Simulation summary

Formula	Theory	Remark	Thermochemical threshold energy at 0 K [eV]
gas-phase dissociative electron attachment e⁻ + AlH(NMe2)2 → AlH(NMe2) + NMe2⁻	CCSD(T)//ωB97X-D3(BJ)	not checked against measurements	3.45